Simulation summary

[harmonic transition-state theory on optB88-vdW//rev-vdW-DF2] dissociation of adsorbed MoOCl4 into adsorbed MoCl4 and O on NH-precovered Mo(110) (10.7 NH per nm²), 1.12 nm² cell (remark: the same calculation in rev-vdW-DF2 missed its lab check on clean surfaces' barriers; the layer rearranges into a higher form than its reference, and a lower one may exist; may be too fast, as any rise to the separated fragments isn't counted): log10 of the rate constant of the forward reaction in s⁻¹ at 200 °C = 5.5, log10 of the rate constant of the forward reaction in s⁻¹ at 300 °C = 6.8, log10 of the rate constant of the forward reaction in s⁻¹ at 400 °C = 7.7, base-10 logarithm of the reaction probability per incident gas molecule at 300 °C, if not blocked by the layer = 0.0
[harmonic transition-state theory on r2SCAN+rVV10//rev-vdW-DF2] C6H6(ad) → cyclo-CCHCHCHCHCH(ad) + H(ad) on ruthenium (0001) (remark: the same calculation in rev-vdW-DF2 missed its lab check on barriers): log10 of the rate constant of the forward reaction in s⁻¹ at 200 °C = 5.0, log10 of the rate constant of the forward reaction in s⁻¹ at 300 °C = 6.4, log10 of the rate constant of the forward reaction in s⁻¹ at 400 °C = 7.4, base-10 logarithm of the per-site reverse rate constant in s⁻¹ at 300 °C and unit coverages = 8.0, log10 of the reaction probability per gas-surface collision at 300 °C = 0.0
[harmonic transition-state theory on r2SCAN+rVV10//rev-vdW-DF2] CC(O)O* → CO2* + C* on Rh(211) (remark: the same calculation in rev-vdW-DF2 missed its lab check on barriers; the slab's lower magnetic state isn't used): log10 of the rate constant of the forward reaction in s⁻¹ at 200 °C = 4.5, log10 of the rate constant of the forward reaction in s⁻¹ at 300 °C = 6.2, log10 of the rate constant of the forward reaction in s⁻¹ at 400 °C = 7.4, base-10 logarithm of the per-site reverse rate constant in s⁻¹ at 300 °C and unit coverages = 0.9
[harmonic transition-state theory on RPBE//rev-vdW-DF2] AlH(CH3)Br(ads) → AlH(CH3)(ads) + Br(ads) on Al-terminated γ-TiAl(110): log10 of the rate constant of the forward reaction in s⁻¹ at 200 °C = 11.0, log10 of the rate constant of the forward reaction in s⁻¹ at 300 °C = 11.3, log10 of the rate constant of the forward reaction in s⁻¹ at 400 °C = 11.5, base-10 logarithm of the per-site reverse rate constant in s⁻¹ at 300 °C and unit coverages = 11.7, log10 of the reaction probability per gas-surface collision at 300 °C = 0.0
[harmonic transition-state theory on RPBE//rev-vdW-DF2] loss of one H atom from adsorbed BH2N(CH3)2 to the W(110) surface, leaving BHN(CH3)2* and H*: log10 of the rate constant of the forward reaction in s⁻¹ at 200 °C = 10.4, log10 of the rate constant of the forward reaction in s⁻¹ at 300 °C = 11.0, log10 of the rate constant of the forward reaction in s⁻¹ at 400 °C = 11.5, base-10 logarithm of the per-site reverse rate constant in s⁻¹ at 300 °C and unit coverages = 8.5, log10 of the reaction probability per gas-surface collision at 300 °C = 0.0
[harmonic transition-state theory on optB88-vdW//rev-vdW-DF2] β-Mo2N(001) surface reaction Mo(NH2)F5(ad) + H(ad) → Mo(NH2)F4(ad) + HF(ad) (Mo/N termination) (remark: the same calculation in rev-vdW-DF2 missed its lab check on barriers): log10(k_f/s⁻¹) at 200 °C, per site at unit coverages = 0.0, log10(k_f/s⁻¹) at 300 °C, per site at unit coverages = 2.1, log10(k_f/s⁻¹) at 400 °C, per site at unit coverages = 3.6, base-10 logarithm of the per-site reverse rate constant in s⁻¹ at 300 °C and unit coverages = -3.1
[harmonic transition-state theory on r2SCAN+rVV10//rev-vdW-DF2] transfer of CO from adsorbed Ir(CO) to the Ir(211) surface, leaving an Ir adatom (remark: the same calculation in rev-vdW-DF2 missed its lab check on barriers): log10 of the rate constant of the forward reaction in s⁻¹ at 200 °C = 7.9, log10 of the rate constant of the forward reaction in s⁻¹ at 300 °C = 8.7, log10 of the rate constant of the forward reaction in s⁻¹ at 400 °C = 9.3, base-10 logarithm of the per-site reverse rate constant in s⁻¹ at 300 °C and unit coverages = 8.1
[harmonic transition-state theory on r2SCAN+rVV10//rev-vdW-DF2] Al–ligand bond scission in Al(CH3CH(CH2)CH3)F* yielding AlF* and CH3CH(CH2)CH3* on the Al/Ir-terminated (110) surface of IrAl (remark: the same calculation in rev-vdW-DF2 missed its lab check on barriers): log10 of the rate constant of the forward reaction in s⁻¹ at 200 °C = 7.1, log10 of the rate constant of the forward reaction in s⁻¹ at 300 °C = 8.0, log10 of the rate constant of the forward reaction in s⁻¹ at 400 °C = 8.6, base-10 logarithm of the per-site reverse rate constant in s⁻¹ at 300 °C and unit coverages = 6.5